Simulation summary

- (110)-oriented zincblende CuI surface, 10.5 Å film: DFT-HSE06 VBM depth below vacuum 5.60 eV; vs observed: CuI (F-43m): ionisation energy = 6 eV (photoemission threshold)
- TiSn3S3Se5 (space group Pm), sheet, 2 layers: r²SCAN+rVV10 (remark: doubtful) VBM depth below vacuum 6.38 eV
- (100)-oriented Ba2Ca2SbBiS surface (space group I4mm), 5.2 Å film: mBEEF VBM depth below vacuum 3.25 eV
- (100)-oriented AgCd2GaO4 surface (space group I-42m), 10.2 Å film: DFT-PBEsol VBM depth below vacuum 6.83 eV
- Bi5SbS3Te6, two-dimensional crystal: DFT (LDA) (remark: doubtful) VBM depth below vacuum 5.38 eV
- CsCeS2 (space group R-3m), (11-20) surface, 4.2 Å film: DFT-PBEsol VBM depth below vacuum 2.38 eV
- Sn2PtS5Se, point defect V_Sn^{×} (next to 6 S) in a sheet, 27-atom cell: DFT (LDA) (remark: doubtful) VBM depth below vacuum 5.54 eV
- (10-10)-oriented LiRhSe2 surface (space group P-3m1), 6.5 Å film: DFT-HSE06 VBM depth below vacuum 5.87 eV
- (001)-oriented GeSi4 surface (space group I4_1/amd), 13.7 Å film, hydrogen-capped: DFT-HSE06 VBM depth below vacuum 5.20 eV
- (100)-oriented HfZrN2O surface (space group I4mm), 6.0 Å film: DFT-r2SCAN VBM depth below vacuum 4.77 eV
- Mg2SeI2, point defect Sb_Se in a sheet, 1 in 7: DFT-HSE06 VBM depth below vacuum 6.21 eV
- (110)-oriented chalcopyrite CuGaTe2 surface (space group I-42d), 8.5 Å film: DFT-r2SCAN VBM depth below vacuum 4.88 eV
- (010)-oriented Zn3SSe2 surface (space group Cc), 17.6 Å film: DFT-PBEsol VBM depth below vacuum 5.73 eV
- (11-20)-oriented Y2ScAlO6 surface (space group R-3), 10.9 Å film: N12 VBM depth below vacuum 5.79 eV
- (100)-oriented Sc2Te3 surface (space group Fddd), 4.1 Å film: HSEsol VBM depth below vacuum 5.57 eV
- (100)-oriented perovskite YGaO3 surface, 5.5 Å film: r²SCAN+D3(BJ)-ATM VBM depth below vacuum 6.01 eV
- (100)-oriented La2NBi surface (space group P4/nmm), 9.5 Å film: r²SCAN+SOC VBM depth below vacuum 2.73 eV
- Sn3S4Se2, sheet: HSE06@PBE VBM depth below vacuum 6.65 eV
- (100)-oriented orthorhombic YFeO3 surface (space group Pnma), 11.1 Å film: DFT-HSE06 (remark: doubtful: the run may have ended in a false, metastable or unconverged electronic or spin state) VBM depth below vacuum 5.59 eV
- (11-20)-oriented K4MgCdSn2 surface (space group P-6m2), 5.2 Å film: r²SCAN+rVV10 VBM depth below vacuum 2.51 eV
- (100)-oriented Cd5SSe4 surface (space group I-4m2), 8.5 Å film: DFT-PBEsol VBM depth below vacuum 5.73 eV
- (11-20)-oriented In2Al2N3P surface (space group P3m1), 6.8 Å film: DFT-PBEsol VBM depth below vacuum 4.92 eV
- La3CuO6, slab model of the (110) surface, about 10 Å thick (on the ordered crystal's own axes): DFT-HSE06 VBM depth below vacuum 6.13 eV
- CaHfV2O8 (space group I-4m2), (100) surface, 10.5 Å film: DFT-r2SCAN VBM depth below vacuum 7.69 eV
- (100)-oriented KAg2PSe4 surface (space group I-42m), 10.3 Å film: r²SCAN+rVV10 VBM depth below vacuum 4.78 eV
- AsSeCl (space group C2/m), two-dimensional crystal, 2 layers: DFT (LDA) VBM depth below vacuum 6.16 eV
- (100)-oriented CsCuSe surface (space group Cmcm), 5.4 Å film: DFT-PBEsol VBM depth below vacuum 2.08 eV
- ZnB2C8N8, neutral C vacancy (site 2 of 2) in a sheet, 19-atom cell: GAM (remark: doubtful) VBM depth below vacuum 8.44 eV
- (010)-oriented Sn2GeSi surface (space group Pm), 14.8 Å film, hydrogen-capped: DFT (LDA) VBM depth below vacuum 4.38 eV
- GeTe (space group P2_12_12_1), two-dimensional crystal, 2 layers: HSE03 VBM depth below vacuum 5.01 eV
- (010)-oriented Cs2Cu2SSe surface (space group Amm2), 5.4 Å film: HSE12s VBM depth below vacuum 3.11 eV
- (11-20)-oriented CdHgTe2 surface (space group P3m1), 9.2 Å film: r²SCAN+rVV10 VBM depth below vacuum 5.45 eV